α-cristobalite SiO₂(101) surface with 4.9 single silanol groups per nm², C atom (in C9H16HfN2; bonded to 3 H and N; one of 3 alike) of the adsorbed product of the step O-Hf(C5H5)(NMe2)2* + H → O-Hf(C5H5)(NMe2)(NMeCH2)* + H2 (earlier: HfCp(NMe2)3 binds at O-H and loses NMe2 as HNMe2), coverage 0.61 × 10¹⁴ cm⁻² by r2SCAN+rVV10 (remark: the product may have lower forms) -> d_min(C–H) 1.09 Å, longest C-H bond distance 1.10 Å, C–N bond length 1.46 Å, height above the topmost non-hydrogen atom of the adsorbate-free surface 3.1 Å
bare cubic TaN(100), distorted, C atom (in C3H5O2; bonded to 2 H and 2 C) of reacted EtCOOH (split into C3H5O2 (on Ta) and H (on Ta)), coverage 0.65 per nm² by r2SCAN+rVV10 (remark: the thin slab distorts; the surface is metastable, as it has a lower form; other products may be lower) -> d_min(C–H) 1.09 Å, longest C-H bond distance 1.10 Å, shortest C–C bond 1.50 Å, longest C-C bond distance 1.52 Å, height above the topmost non-hydrogen atom of the adsorbate-free surface 3.6 Å